Ta substituting for Cu at the Σ5 (310)[001] symmetric tilt grain boundary in fcc Cu, one Ta atom per 0.20 nm² of boundary, pulled along its normal at 0 K with the lateral lattice held, 40-site bicrystal 3.6 Å across at its narrowest with boundaries 12 Å apart; r²SCAN (remark: not checked against measurements); segregation-induced change in ideal GB tensile strength relative to the clean GB 27.3 %